First-principles data

Q: What does rev-vdW-DF2 give for the surface step CH3C(CH2)N* + O* → CH3C(CH)N* + OH* on the (111) face of molybdenum (remark: this method missed its lab check)?
A: The E_act vs. separately adsorbed reactants is 0.87 eV.

Q: What does r²SCAN+rVV10//rev-vdW-DF2 give for the surface step RuCl4* + H* → RuCl3* + HCl* on the (0001) face of ruthenium (remark: the same calculation in rev-vdW-DF2 missed its lab check; probably too high; only an estimate, as no saddle converged; the top lies below the separated reactants or products)?
A: The E_act vs. separately adsorbed reactants is 1.93 eV.

Q: What does rev-vdW-DF2 give for the surface step IrCl(CO)3* + H* → Ir(CO)3* + HCl* on the (111) face of iridium (remark: this method missed its lab check)?
A: The E_act vs. separately adsorbed reactants is 1.10 eV.

Q: What does r²SCAN+rVV10//rev-vdW-DF2 give for the reaction Rh(CH2CHCHCH2)* + O* → Rh* + CH2CHCHCH2O* on Rh(211) (remark: the same calculation in rev-vdW-DF2 missed its lab check; the saddle is only one stage's, and another may be higher; DFT didn't follow the whole path; the slab's lower magnetic state isn't used)?
A: The E_act vs. separately adsorbed reactants is 1.99 eV.

Q: What does r²SCAN+rVV10//rev-vdW-DF2 give for the surface step CH3C(C)CH2* + O* → CH3C(C)CH* + OH* on the (110) face of tungsten (remark: the same calculation in rev-vdW-DF2 missed its lab check)?
A: The E_act vs. separately adsorbed reactants is 1.32 eV.

Q: What does rev-vdW-DF2 give for the surface step C2H4* + O* → CH2CH* + OH* on the (111) face of nickel (remark: this method missed its lab check)?
A: The E_act vs. separately adsorbed reactants is 1.24 eV.

Q: What does optB88-vdW//rev-vdW-DF2 give for the surface step CHCHCHO* + O* → CCHCHO* + OH* on the (111) face of copper (remark: the same calculation in rev-vdW-DF2 missed its lab check)?
A: The E_act vs. separately adsorbed reactants is 1.00 eV.

Q: What does optB88-vdW//rev-vdW-DF2 give for the reaction CH3C(CH2)N* + O* → CH3C(CH)N* + OH* on Co(0001) (remark: the same calculation in rev-vdW-DF2 missed its lab check)?
A: The E_act vs. separately adsorbed reactants is 1.19 eV.

Q: What does r²SCAN+rVV10//rev-vdW-DF2 give for the surface reaction TaBr5(ads) + AlH3(ads) → AlH3Br(ads) + TaBr4(ads) on Al-terminated Al3Ta(110) (remark: the same calculation in rev-vdW-DF2 missed its lab check)?
A: The E_act vs. separately adsorbed reactants is 1.08 eV.

Q: What does rev-vdW-DF2 give for the reaction NiCl2* + SiI3* → NiCl* + SiClI3* on Si-terminated NiSi2(111) (remark: this method missed its lab check; only an estimate, as no saddle converged; the top lies below the separated reactants or products)?
A: The E_act vs. separately adsorbed reactants is 0.18 eV.